Relaxed structures from a DFT study of these cases:
- MoCl5 adsorbed on a full inhibitor layer of benzenethiol (bound by PhSH → C6H5S* + ½ H2; 2.0 per nm²) on bare Mo(110)
- the reaction MoCl5 → MoCl4* + Cl* at a full inhibitor layer of benzenethiol (bound by PhSH → C6H5S* + ½ H2; 2.0 per nm²) on bare Mo(110)
- MoCl5 adsorbed on a full inhibitor layer of benzenethiol (bound by PhSH → C6H5S* + ½ H2; 2.0 per nm²), less one molecule per cell, on bare Mo(110)
- the reaction MoCl5 → MoCl4* + Cl* at a full inhibitor layer of benzenethiol (bound by PhSH → C6H5S* + ½ H2; 2.0 per nm²), less one molecule per cell, on bare Mo(110)

They can include metastable forms and reference structures, such as a clean host or a free molecule. Learned potentials proposed many of the starting structures, and made any amorphous part.

A slab (C12H10Mo88S2), relaxed in r2SCAN+rVV10 with the first 44 atoms held:
112
Lattice="12.9631 0 0 -6.1003 11.8623 0 0 0 22.5" pbc="T T F"
Mo 6.482 0 6
Mo 9.15 0.539 6
Mo 11.819 1.078 6
Mo 1.525 1.618 6
Mo 4.194 2.157 6
Mo 6.863 2.696 6
Mo 9.532 3.235 6
Mo -0.762 3.774 6
Mo 1.906 4.314 6
Mo 4.575 4.853 6
Mo 7.244 5.392 6
Mo -3.05 5.931 6
Mo -0.381 6.47 6
Mo 2.288 7.01 6
Mo 4.957 7.549 6
Mo 7.625 8.088 6
Mo -2.669 8.627 6
Mo 0 9.166 6
Mo 2.669 9.706 6
Mo 5.338 10.245 6
Mo -4.957 10.784 6
Mo -2.288 11.323 6
Mo 0 0 8.223
Mo 2.669 0.539 8.223
Mo 5.338 1.078 8.223
Mo 8.007 1.618 8.223
Mo 10.676 2.157 8.223
Mo 0.381 2.696 8.223
Mo 3.05 3.235 8.223
Mo 5.719 3.774 8.223
Mo 8.388 4.314 8.223
Mo -1.906 4.853 8.223
Mo 0.763 5.392 8.223
Mo 3.431 5.931 8.223
Mo 6.1 6.47 8.223
Mo 8.769 7.01 8.223
Mo -1.525 7.549 8.223
Mo 1.144 8.088 8.223
Mo 3.813 8.627 8.223
Mo 6.482 9.166 8.223
Mo -3.813 9.706 8.223
Mo -1.144 10.245 8.223
Mo 1.525 10.784 8.223
Mo 4.194 11.323 8.223
Mo 6.495 0.001 10.444
Mo 11.812 1.071 10.449
Mo 4.207 2.138 10.445
Mo 9.536 3.22 10.447
Mo -0.381 6.473 10.432
Mo -2.674 8.633 10.439
Mo -4.969 10.786 10.428
Mo 9.148 0.541 10.467
Mo 1.526 1.625 10.472
Mo 6.866 2.698 10.469
Mo -0.756 3.783 10.482
Mo 1.907 4.332 10.453
Mo 4.575 4.845 10.458
Mo 7.253 5.4 10.457
Mo -3.029 5.921 10.474
Mo 2.266 7.014 10.46
Mo 4.931 7.547 10.454
Mo 7.621 8.099 10.454
Mo 0.001 9.164 10.485
Mo 2.674 9.715 10.458
Mo 5.338 10.24 10.454
Mo -2.281 11.323 10.483
Mo 12.957 0.005 12.586
Mo 2.596 0.478 12.607
Mo 7.983 1.625 12.61
Mo 10.657 2.158 12.605
Mo 0.334 2.627 12.61
Mo 3.063 3.255 12.634
Mo 5.734 3.814 12.584
Mo -1.903 4.826 12.591
Mo 6.101 6.483 12.634
Mo 8.787 7.014 12.64
Mo 1.191 8.104 12.584
Mo 3.83 8.672 12.586
Mo 6.473 9.188 12.585
Mo -1.09 10.268 12.613
Mo 1.506 10.802 12.608
Mo 4.182 11.35 12.595
Mo 5.325 1.118 12.674
Mo 8.362 4.276 12.661
Mo 0.807 5.37 12.678
Mo 3.473 5.976 12.735
Mo -1.495 7.545 12.673
Mo -3.804 9.716 12.692
S 7.658 5.831 14.522
S 3.639 1.498 14.56
C 1.587 3.464 14.584
C -2.087 9.159 14.623
C 3.922 4.275 14.719
H 0.899 2.633 14.835
C 3.001 3.183 14.775
C 1.084 4.816 14.85
C -2.652 6.761 14.772
C 8.91 7.118 14.789
C 8.507 8.503 14.824
C 3.461 5.645 14.909
C 2.033 5.886 14.892
C -1.653 7.782 14.863
C -3.472 9.531 14.892
H -1.343 9.927 14.899
H 4.965 4.062 14.976
H -2.4 5.743 15.078
H 7.486 8.723 15.136
H 1.704 6.844 15.285
H 0.15 4.921 15.392
H 4.099 6.344 15.435
H -0.726 7.589 15.389
H -3.7 10.472 15.376

A slab (C12Cl5H10Mo89S2), relaxed in r2SCAN+rVV10 with the first 44 atoms held:
118
Lattice="12.9631 0 0 -6.1003 11.8623 0 0 0 25" pbc="T T F"
Mo 6.482 0 6
Mo 9.15 0.539 6
Mo 11.819 1.078 6
Mo 1.525 1.618 6
Mo 4.194 2.157 6
Mo 6.863 2.696 6
Mo 9.532 3.235 6
Mo -0.762 3.774 6
Mo 1.906 4.314 6
Mo 4.575 4.853 6
Mo 7.244 5.392 6
Mo -3.05 5.931 6
Mo -0.381 6.47 6
Mo 2.288 7.01 6
Mo 4.957 7.549 6
Mo 7.625 8.088 6
Mo -2.669 8.627 6
Mo 0 9.166 6
Mo 2.669 9.706 6
Mo 5.338 10.245 6
Mo -4.957 10.784 6
Mo -2.288 11.323 6
Mo 0 0 8.223
Mo 2.669 0.539 8.223
Mo 5.338 1.078 8.223
Mo 8.007 1.618 8.223
Mo 10.676 2.157 8.223
Mo 0.381 2.696 8.223
Mo 3.05 3.235 8.223
Mo 5.719 3.774 8.223
Mo 8.388 4.314 8.223
Mo -1.906 4.853 8.223
Mo 0.763 5.392 8.223
Mo 3.431 5.931 8.223
Mo 6.1 6.47 8.223
Mo 8.769 7.01 8.223
Mo -1.525 7.549 8.223
Mo 1.144 8.088 8.223
Mo 3.813 8.627 8.223
Mo 6.482 9.166 8.223
Mo -3.813 9.706 8.223
Mo -1.144 10.245 8.223
Mo 1.525 10.784 8.223
Mo 4.194 11.323 8.223
Mo 6.488 0.018 10.441
Mo 11.808 1.039 10.449
Mo 1.909 4.331 10.442
Mo 7.241 5.415 10.45
Mo -0.387 6.464 10.429
Mo 2.257 7.005 10.445
Mo -2.663 8.627 10.435
Mo -4.963 10.778 10.439
Mo 9.151 0.537 10.469
Mo 1.525 1.623 10.451
Mo 4.2 2.142 10.451
Mo 6.847 2.718 10.463
Mo 9.511 3.214 10.459
Mo -0.759 3.779 10.476
Mo 4.57 4.855 10.464
Mo 9.927 5.901 10.495
Mo 4.926 7.553 10.457
Mo 7.632 8.09 10.451
Mo 0.002 9.164 10.47
Mo 2.673 9.724 10.474
Mo 5.35 10.227 10.453
Mo -2.271 11.33 10.475
Mo 0.058 0.043 12.592
Mo 2.61 0.482 12.603
Mo 7.903 1.674 12.603
Mo 0.364 2.634 12.578
Mo 3.064 3.262 12.619
Mo 5.721 3.846 12.554
Mo -1.854 4.848 12.609
Mo 6.11 6.508 12.636
Mo 8.791 7.027 12.63
Mo 1.145 8.053 12.569
Mo 3.764 8.609 12.571
Mo 6.438 9.182 12.583
Mo -1.076 10.276 12.605
Mo 1.513 10.745 12.642
Mo 5.3 1.085 12.728
Mo 10.656 2.101 12.661
Mo 8.348 4.329 12.727
Mo 0.787 5.35 12.691
Mo 3.466 5.987 12.743
Mo -1.501 7.525 12.676
Mo -3.771 9.714 12.67
Mo 4.201 11.371 12.75
S 3.54 1.493 14.609
C 1.532 3.488 14.577
Cl 9.965 3.547 14.645
S 7.626 5.95 14.564
C -2.094 9.255 14.592
Cl 6.085 10.721 14.577
Mo 9.348 0.996 14.66
C 3.883 4.261 14.74
H 0.839 2.664 14.83
C 2.944 3.185 14.767
C -2.632 6.855 14.849
C 8.93 7.199 14.791
Cl 2.811 10.425 14.815
C 1.047 4.839 14.86
C 3.436 5.638 14.913
C 2.011 5.899 14.891
C -1.652 7.889 14.876
C 8.524 8.575 14.858
C -3.477 9.614 14.895
H -1.351 10.035 14.85
Cl 6.937 1.457 14.98
H 4.917 4.038 15.015
H -2.355 5.879 15.224
H 7.51 8.772 15.178
H 1.694 6.862 15.283
H 0.117 4.953 15.406
H 4.081 6.332 15.439
H -0.715 7.723 15.394
H -3.712 10.563 15.359
Cl 10.631 1.057 16.623
